formula, space group, method, shear modulus [GPa], Young's modulus [GPa]
TaSeS, P3m1, r2SCAN+rVV10, 32, 79
AlLa2Ge2, Immm, r2SCAN+rVV10, 45, 112
Ba2ZnWO6, Fm-3m, r2SCAN+U, 62, 162
RbNb6Se8, P-3, r2SCAN+rVV10, 55, 137
SrIr2Ge2, I4/mmm, DFT (LDA), 77, 191
SnBaSb2, I4/mcm, r2SCAN+rVV10, 21, 53
V3GeC, Cmcm, DFT-PBEsol, 107, 276
Zr5P2Te4, R-3m, r2SCAN+rVV10, 37, 92